1. LaCoIn5 (P4/mmm): r2SCAN elastic compliance sum S11 + S12 at 0 K 8.20 1/TPa, 0 K compliance matrix element S13 -2.59 1/TPa, 0 K compliance matrix element S33 10.0 1/TPa
2. Ba2Nb5O9 (P4/mmm): r2SCAN elastic compliance sum S11 + S12 at 0 K 2.32 1/TPa, 0 K compliance matrix element S13 -0.76 1/TPa, 0 K compliance matrix element S33 3.75 1/TPa
3. infinite-layer CaCuO2: r2SCAN elastic compliance sum S11 + S12 at 0 K 2.14 1/TPa, 0 K compliance matrix element S13 -0.35 1/TPa, 0 K compliance matrix element S33 5.26 1/TPa
4. gamma-Nb4N3 (I4/mmm): r2SCAN elastic compliance sum S11 + S12 at 0 K 1.53 1/TPa, 0 K compliance matrix element S13 -0.38 1/TPa, 0 K compliance matrix element S33 1.90 1/TPa
5. CaSc2O4 (Pnma): r2SCAN 0 K compliance matrix element S11 4.84 1/TPa, 0 K compliance matrix element S22 3.26 1/TPa, 0 K compliance matrix element S33 3.99 1/TPa, 0 K compliance matrix element S12 -0.74 1/TPa, 0 K compliance matrix element S13 -1.24 1/TPa, 0 K compliance matrix element S23 -0.78 1/TPa
6. YTa7O19 (P-6c2): r2SCAN elastic compliance sum S11 + S12 at 0 K 2.18 1/TPa, 0 K compliance matrix element S13 -0.56 1/TPa, 0 K compliance matrix element S33 2.88 1/TPa
7. orthorhombic MgGeN2: r2SCAN 0 K compliance matrix element S11 4.55 1/TPa, 0 K compliance matrix element S22 4.96 1/TPa, 0 K compliance matrix element S33 4.06 1/TPa, 0 K compliance matrix element S12 -1.87 1/TPa, 0 K compliance matrix element S13 -0.55 1/TPa, 0 K compliance matrix element S23 -1.19 1/TPa
8. alpha-quartz GeO2 (P3121): r2SCAN elastic compliance sum S11 + S12 at 0 K 13.6 1/TPa, 0 K compliance matrix element S13 -3.08 1/TPa, 0 K compliance matrix element S33 10.6 1/TPa